In (R-3m, No. 166) by r²SCAN => electronic density of states near the Fermi level (within about 0.4 eV) 0.393 states/eV per atom
Mg2Ag2AsP (P4mm), 1 + 1 superlattice by mTASK => m_h* (harmonic average over directions) 0.116 m₀